Simulation summary

With r²SCAN+rVV10 on r²SCAN geometries, we obtain for one impact of a neutral 50 eV Ar atom on unsupported monolayer graphene (0° incidence along the surface normal, b = 1.10 Å and b = 1.11 Å for two top-layer C atoms, Ts = 0 K, when the projectile feels the largest force) (remark: not checked against measurements; one trajectory, not a mean) an E_pot relative to the resting slab plus the isolated projectile of 20.74 eV.
With HISS, we obtain for N incorporated on the O sublattice neighboring N incorporated on the O sublattice in monoclinic hafnium dioxide (first O site 3-coordinate by Hf, mean 2.08 Å, second O site 3-coordinate by Hf, mean 2.08 Å, spin-only moments 1 μB (charge +3) and 2 μB (charge +2), charge +2 in a higher-lying local minimum) (remark: it has rearranged away from the named sites; such barriers missed their lab check, and real ones can be far lower) a classical barrier to electron trapping by the defect in charge state +3, from configuration-coordinate curves of 1.47 eV and an activation barrier for capture of an electron at charge +3, Marcus model of 0.72 eV.
Calculations on an O atom (in C6H18N3O3Ti; bonded to 2 O) of the adsorbed product of the step O-Ti(NMe2)3* + O3 → O-Ti(NMe2)2(NMeCH2-OOOH)* (earlier: Ti(NMe2)4 binds at O-H and loses NMe2 as HNMe2) on OH-terminated anatase TiO2(001) (4.7 terminal OH nm⁻²) (0.78 nm⁻² coverage) with r²SCAN+rVV10 (remark: the real surface's full reconstruction is left out; the product may have lower forms) yield a smallest bond length d(O–O) of 1.41 Å, a longest O–O bond length of 1.45 Å and a height along the surface normal, measured from the adsorbate-free slab's topmost heavy atom of 1.6 Å.
With DFT-r2SCAN, we obtain for the Ta interstitial in GaN (gallium mononitride) (spin magnetic moments of 1 and 0 μB in charge states +4 and +3, respectively, metastable in charge state +4) (remark: the same atoms are lower as another defect; an unsure charge correction; such barriers missed their lab check, and real ones can be far lower) an activation barrier for capture of an electron at charge +4, Marcus model of 0.79 eV, a classical barrier for hole capture at charge state +3 (configuration-coordinate diagram) of 0.07 eV and a Marcus barrier for hole capture in charge state +3 of 0.07 eV.
Calculations on a regular Si atom (as a self-trapping site) near the interface of HfO2/nitrided SiO2 on Si(001) (2.9 Å into the amorphous SiO2 from interface 3, the second interface of SiO2 with HfO2, at a site bonded to 4 O) with DFT-HSE06 (remark: one site in one model) yield a total spin moment in charge state 0 of 0.00 μ_B.
With binary-encounter-Bethe (BEB) theory on G0W0 levels//ωB97X-D3(BJ), we obtain for gaseous ZnMeF (name: fluoro(methyl)zinc) (remark: not checked against measurements) a σ_ion (total, electron impact, 12 eV) of 0.0567 Å², a σ_ion (total, electron impact, 15 eV) of 0.550 Å², a σ_ion (total, electron impact, 20 eV) of 1.98 Å², a σ_ion (total, electron impact, 30 eV) of 4.24 Å², a σ_ion (total, electron impact, 50 eV) of 6.36 Å² and a σ_ion (total, electron impact, 70 eV) of 7.08 Å².
Calculations on the band of the skeletal bend at N bonded to two C and two Ru (mixed with the motion of the slab's own bonds; the 3rd highest in wavenumber of 3 such; one mode per cell) at the reacting site after the step Ti(NMe2)4 → Ti(NMe2)3* + NMe2* on Ru(0001) surface with a (2×2) overlayer of O in hcp hollows at 0.25 ML coverage (lateral cell size 1.0 nm²) with r²SCAN+rVV10 (remark: the product may have lower forms) yield a relative weight of the specified vibration in the band of 29 %.
Calculations on the O interstitial neighboring Mg incorporated on the Si sublattice in 4H-carborundum (4H polytype, charge 0, on the C site with 4 Si at 1.88 to 1.90 Å and the Si site with 4 C at 1.88 to 1.89 Å, atom: O with 1 C at 1.32 Å, 1 Si at 1.67 Å and 1 Mg at 1.97 Å, part of the defect) with r²SCAN ΔSCF (remark: such values missed their lab check; less sure, as charge may have moved towards the hole) yield an O 1s core-level binding energy shift relative to substitutional O on the C site in charge state +2 of -1.13 eV and a core-hole screening contribution to the O 1s binding-energy shift with respect to substitutional O_C with charge +2 of 0.52 eV.
With binary-encounter-Bethe (BEB) theory on G0W0 levels//ωB97X-D3(BJ), we obtain for gaseous Rh(thd) (name: (2,2,6,6-tetramethyl-3,5-heptanedionato)rhodium) (remark: not checked against measurements; a ground state's spin is unsure; spin-contaminated) a σ_ion (total, electron impact, 50 eV) of 39.9 Å², a σ_ion (total, electron impact, 70 eV) of 42.2 Å², a σ_ion (total, electron impact, 100 eV) of 41.1 Å², a σ_ion (total, electron impact, 200 eV) of 32.9 Å², a σ_ion (total, electron impact, 500 eV) of 19.4 Å² and a σ_ion (total, electron impact, 1000 eV) of 11.8 Å².
With r²SCAN with half a core hole, we obtain for an O atom (of a hydroxyl; neighbours In at 2.18 Å (which has 5 O), In at 2.18 Å (6 O), In at 2.39 Å (6 O); H at 0.976 Å; 0.98 Å from the defect) at interstitial H (charge +1; as a hydroxyl; nearest metals In at 2.5 Å, In at 2.6 Å, In at 2.7 Å, Ga at 2.8 Å and Ga at 2.8 Å) in amorphous In-Ga mixed oxide with a molar In-to-Ga ratio of 1:1 (1 eV broadening, energies calibrated against the measured ZnO peak) (remark: not checked against measurements; a learned potential made the glass; includes a lasting rearrangement of the glass) an O K-edge σ_abs at peak 1 of 2 of 0.90 Mb and a peak absorption cross section at the oxygen K edge (2nd peak out of 2) of 1.43 Mb.
With PBEsol ΔSCF on r²SCAN+rVV10 geometries, we obtain for a C atom (in C11H20O2; bonded to 3 H and C; one of 6 alike) of reacted 2,2,6,6-tetramethyl-3,5-heptanedione (enol) (turned into C12H23O2 (with CH3 from the slab, on Si)) on amorphous SiO2 (OSiMe3: 2.1 nm⁻², OH: 2.1 nm⁻²) (0.69 nm⁻² coverage) (remark: not checked against measurements; one small patch, and a learned potential made the glass; the surface is metastable, as it has a lower form; other products may be lower) a core-level C 1s binding-energy shift (relative to C bonded to 3 H and C in gaseous Hthd, a mean over 6 such atoms) of -1.02 eV.
Calculations on the S_Si–H complex near the Si(001)/SiO2 interface (d_int = 4.0 Å (in Si, from interface #1)) with DFT-r2SCAN (remark: one site in one model; this method missed its lab check) yield a Si–H separation at charge state +1 of 1.474 Å, a harmonic wavenumber of the Si-H stretching vibration for charge state +1 of 2268 cm-1, an anharmonic Si–H stretching frequency, charge state +1 of 2197 cm-1, a harmonic Si-D stretching-mode wavenumber in the +1 charge state of 1632 cm-1 and an anharmonically corrected Si-D stretch wavenumber for charge state +1 of 1595 cm-1.
With HISS, we obtain for interstitial O near SiO2 on Si-strained Si0.75Ge0.25(001) (0.1 Å from interface 1 inside Si0.75Ge0.25, charge-dependent bonding: 2 Si at 0, 2 Si at -2) (remark: one site in one model; shallow levels aren't counted) a stable charge from the valence band maximum to the conduction band minimum of Si0.75Ge0.25 of 0.00 e.
With BEEF-vdW on rev-vdW-DF2 geometries, we obtain for an ordered monolayer of the sulfonic acid C6H6O3S (R-SO3H → RSO3* + ½ H2, R = phenyl) on Co(0001) (clean surface) (Γ = 4.76 molecules nm⁻², 2/cell) (remark: not checked against measurements; uncertain by about 0.2 μB) an adsorption-induced change in the spin magnetic moment of the ferromagnetic slab of -0.1 μB per molecule.
With RPBE//rev-vdW-DF2, we obtain for SiH4 adsorbed on Ru/Si-terminated CsCl-type RuSi(110) precovered with 14.4 Si per nm² (0.97 nm² cell) (remark: the same calculation in rev-vdW-DF2 missed its lab check on clean surfaces) a chemisorption or physisorption energy (negative if bound) of 0.10 eV.
Calculations on an O atom (bonded to 1 In and 2 Ga at 1.82 to 2.10 Å) (the 3rd highest in coupling of 3 such) in amorphous 1:2:1 indium-gallium-zinc oxide (sample 5, generated by quenching, no defect introduced) with HSE06 on r²SCAN geometries (remark: such values missed their lab check; a learned potential made the glass) yield a ¹⁷O NMR quadrupolar coupling parameter C_Q of 4.09 MHz.
Calculations on the reactant complex (RC) for the ligand-exchange reaction Sn(CH3)2Cl2 + Al(CH3)3 → Sn(CH3)3Cl + Al(CH3)2Cl in the gas phase (in the singlet electronic state) with ωB97M-V//ωB97X-D3(BJ) (remark: not checked against measurements) yield a ΔH(298 K) relative to separated reactants of -44.8 kJ mol⁻¹.
With DFT-r2SCAN, we obtain for a free-standing 0.44 nm diameter [10-10] nanowire of Ta2N (P-3m1) (6 atoms per repeat, as Ta4N2) a proportion of bulk bonds up to 2.61 Å long missing from the unrelaxed as-cut structure of 33 % and an undercoordinated atom fraction (as cut, before relaxation) of 100 %.
With LC-ωPBE-D3(BJ)/SMD//B3LYP-D4, we obtain for the Ga-O bond-breaking step in the aqueous H3PO4 etching of In, Ga, Zn or Sn oxide (e.g. IGZO or ITO, modeled by the Ga(OH)2(H2O)-OZn(OH)(H2O)2 cluster) (alternative path (not the lowest found) with the incoming ligand adding to the metal first, 3 extra explicit waters, 1 M etchant) (remark: this method missed its lab check; the metal has fewer neighbors than in many solids, so may react far more easily than its film; the metal may hold too few waters; ωB97M-V's barriers on metals are below measured ones; forms with a further bridge, which can be much lower, were left out) a Gibbs energy of activation at 25 °C taken as the largest increase from the reactants or any preceding minimum of 52.6 kJ mol⁻¹.
Calculations on the reaction CH3OH* → CH3O* + H* on Ir(211) precovered with 1.8 CH2CHCH2 per nm² (1.09 nm² cell) with harmonic transition-state theory on optB88-vdW//rev-vdW-DF2 (remark: the same calculation in rev-vdW-DF2 missed its lab check on clean surfaces' barriers; any barrier to entering the layer is left out) yield a log10(sr) at 300 °C, with sr the reactive sticking coefficient without blocking by the layer of -0.2.
Calculations on a near-interface V_O–H defect in the m-HfO2(001)/a-SiO2 stack (at a depth of 2.0 Å in amorphous SiO2 from interface 1) with DFT-r2SCAN (remark: one site in one model; the passivant doesn't stay bonded at the defect; includes a wider rearrangement of the stack; not checked against measurements) yield a binding energy (positive if bound) relative to interstitial H 3.2 Å into the amorphous SiO2 (Fermi level at the VBM of monoclinic HfO2) of -0.56 eV.
Calculations on AlP (F-43m) with Cd on 3.12% of the Al sites (7.6×10²⁰ cm⁻³) (periodic array of neutral dopants, at the undoped r2SCAN lattice, no spin-orbit coupling) with TASK on r²SCAN geometries (remark: the same calculation in HSE06 missed its lab check) yield an optical effective mass of the undoped host at the same hole concentration in the rigid-band approximation of 0.631 m_0 and an unscreened free-carrier plasma energy from rigid emptying of the undoped host's valence bands to the same hole concentration of 1.29 eV.
With TASK, we obtain for an Al vacancy near the interface of pseudomorphic Al0.5Ga0.5N on GaN(0001) (1.0 Å into the Al0.5Ga0.5N from interface 2, the N face, (000-1), of GaN against Al0.5Ga0.5N, at a site bonded to 4 N) (remark: one site in one model; the same calculation in HSE06 missed its lab check) a defect transition level (0/-1) above EV of GaN of 0.77 eV, a defect transition level (-1/-2) above EV of GaN of 1.23 eV and a defect transition level (-2/-3) above EV of GaN of 1.59 eV.
With r²SCAN on HSE06 geometries, we obtain for Fe incorporated on the B sublattice in c-boron nitride (charge -1, spin 2, about D2d symmetry, nucleus: B with 4 N at 1.51 to 1.59 Å, 2.59 Å from the atom with the most spin, mean of 4 alike) a CQ(¹¹B) of -0.55 MHz and a ∫(ρ↑ − ρ↓) dV over the atom's Voronoi cell of 0.016 electrons.